According to SevenNet-0 (machine-learned potential), orthorhombic Tl2PdF3Cl (No. 38) has a lowest q = 0 optical phonon frequency ν_opt (minus sign if imaginary) of 16.18 cm-1.
According to GGA-PBEsol, monoclinic Zr4Fe2Pt2SbAs3 (No. 5) (-4.5% biaxial (100) strain at constant perpendicular cell length) has a harmonic average of the effective mass of holes over crystal directions of 1.276 mₑ, an energy relative to the unstrained structure of 94.77 meV atom⁻¹ and a ⟨σ_∥⟩ (tension positive) of -20.59 GPa.
At the GGA-PBEsol level, orthorhombic Sc-Co-Ni compound Sc4CoNi3 (No. 25) shows a volume of 15.8 Å^3/atom.
At the r²SCAN level, monoclinic Mg4HfGeO8 (No. 12) shows a formation energy from the elements of -2.94 eV per atom.